| formula | space group | case | method | mean electron effective mass [m_e] |
|---|---|---|---|---|
| ordered Mg$_{0.6}$Zn$_{0.4}$O | C2/m, #12 | +3% uniaxial strain along [001], other dimensions held | PBEsol | 0.27 |